Computed values

Al2NiCo (space group Fm-3m) was studied in r2SCAN meta-GGA, where its shear elastic modulus equals 114 GPa and its modulus of elasticity equals 280 GPa. Within r2SCAN meta-GGA, AlFe9 (space group P4/nmm) is found to have an E_form of -0.03 eV per atom. V2CSe2(0001) (space group P-3m1) was studied in r2SCAN meta-GGA, where its specific surface energy equals 0.04 J m⁻². Within r2SCAN meta-GGA, GeSi11C12 (space group P31m) is found to have a compression modulus of 225 GPa. Within r2SCAN meta-GGA, Zr3Si(510) (space group P4_2/n) is found to have an electron work function of 3.53 eV. Within HSE06 hybrid DFT, CsSi2BO6 (space group I4_1/acd) is found to have a calculated minimum direct band gap of 7.17 eV. Within r2SCAN+rVV10, KB5C (space group P4mm) is found to have a D_calc of 2.51 g/cc, an energy above the convex hull of competing phases of -62 meV per atom and an atomization energy per atom of 5.94 eV per atom. Within r2SCAN meta-GGA, Zr13Nb3N16 (space group P-6m2) is found to have a mean atomic volume of 12.0 Å^3/atom. TaMo2Te5I (space group Pmmn) was studied in r2SCAN+rVV10, where its compression modulus equals 39 GPa. Within r2SCAN meta-GGA, Ga2Ho(10-11) (space group P6/mmm) is found to have a specific surface energy of 1.14 J m⁻². Within r2SCAN meta-GGA, Lu2OsAl3 (space group R-3m) is found to have a mean atomic volume of 18.1 Å^3/atom. Na4Li11Sr8CuSi8O32 (space group I-4) was studied in r2SCAN meta-GGA, where its E_form equals -2.78 eV per atom. Within r2SCAN meta-GGA, Zr6C5O (space group C2/m) is found to have an Ead of F using r²SCAN of -1.76 eV. Within r2SCAN meta-GGA, the (0001) surface of B6O3N4 (space group P63/m) is found to have a specific surface energy of 0.06 J m⁻². Within DD-RSH-CAM with spin-orbit coupling, BiIn2O3F3 (space group P21/c) is found to have a calculated VBM–CBM gap of 4.59 eV. Within r2SCAN meta-GGA, Pa3Ge (space group Pm-3m) is found to have a compression modulus of 114 GPa.